DFT results

LAK on r²SCAN geometries predicts that Ge (Fd-3m) with Zn on 0.781% of the Ge sites (3.4×10²⁰ cm⁻³) (periodic array of neutral dopants, at the undoped r2SCAN lattice, no spin-orbit coupling, conduction band edge taken at L) (remark: not checked against measurements) has an unfolded-band spectral weight at kF of 62 %, a Zn character of the band at the Fermi surface of 5.7 % and a replaced-atom character of the undoped band at the Fermi surface of 0.8 %.
HSE06 on r²SCAN geometries predicts that Se-substituted 3C-SiC (F-43m) at a doping level of 1.5×10²¹ atoms/cm³ (3.12% of C lattice positions) (regularly spaced neutral dopants, constrained to the pristine r2SCAN cell, no SO coupling) (remark: not checked against measurements) has an unfolded-band spectral weight at kF of 60 %, a Se character of the band at the Fermi surface of 4.3 % and a replaced-atom character of the undoped band at the Fermi surface of 0.9 %.